Calculated properties

crystal	case	functional	remark	E_f(q = 0, E_F = E_VBM) [eV]
AlSb	Mg interstitial (Mg_i), each chemical potential set to the energy per atom of the pure element	HSE06	a lower state may be missing; the guest may have taken a host atom's site; not checked against measurements	1.62